Calculated properties

Formula; Method; Remark; Energy of mixing from Pd and Au in the Fm-3m structure [meV/atom]
Cu3Au-type Au₃Pd; DFT-r2SCAN; doubtful: it includes the strain energy of another functional's geometry; -87.38